First-principles data

Formula & Case & Functional & Remark & Zr 3d binding energy shift with respect to the same atom without the defect [eV] & Contribution of initial-state effects to the zirconium 3d XPS shift compared with the same atom without the defect [eV] & Screening part of the defect-induced Zr 3d core-level shift (same atom, with vs. without the defect) [eV] \\
\hline
ZrO$_2$ on Al$_2$O$_3$ (both amorphous) & Zr atom (bonded to 4 O at 1.96 to 2.12 Å; 2.0 Å from the defect's centre; 0.7 Å into the amorphous ZrO2 from the interface) at an O vacancy (charge 0; 1.1 Å into the amorphous Al2O3 from the interface) in a stack & PBEsol ΔSCF on HSE06 geometries & atoms' shifts narrowly missed their lab check; one small model of the interface & -0.63 & -0.24 & -0.39 \\